Computed values

RPBE//rev-vdW-DF2 predicts that the elementary step Si$_{3}$H$_{8}$* → SiH$_{3}$SiHSiH$_{3}$* + H* on RuSi(110) (CsCl structure, Ru/Si termination) precovered with 12.3 O nm⁻² (0.97 nm² cell) (remark: the surface itself rearranges; an adsorbed state may be short-lived; the layer rearranges into a lower form than its reference; the layer has a lower arrangement that the search missed; the barrier may be too high, as the path starts above the reactants' lowest state; counts from the reactant's rearranged layer; the top may be too high, as its layer is in a higher form than the reactant's; the search may have missed a lower arrangement of the layer; may include a further rebuilding of the surface; a lower path, on which other bonds change too, may exist) has a reverse E$_{a}$ relative to isolated adsorbed products of 0.87 eV. optB88-vdW//rev-vdW-DF2 predicts that CoH(PF$_{3}$)$_{4}$(ad) → Co(PF$_{3}$)$_{4}$(ad) + H(ad) on Co/Si-terminated CoSi(100) precovered with 5.1 × 10¹⁴ P atoms/cm² (1.56 nm² cell) (remark: the same calculation in rev-vdW-DF2 missed its lab check on clean surfaces' barriers; the surface itself rearranges) has a reverse E$_{a}$ relative to isolated adsorbed products of 0.50 eV.